Simulation summary

CsCl-type NiAl bicrystal misoriented by 35.4° with Al-for-Ni substitution at its asymmetric Σ27 (1 -4 1)/(-11 -4 5) boundary, areal antisite concentration of 3.83 nm⁻², lowest-energy geometry obtained by DFT-PBEsol (remark: not checked against measurements) -> segregation energy from a substitutional site in bulk NiAl (negative if bound) (mean per antisite atom) -1.45 eV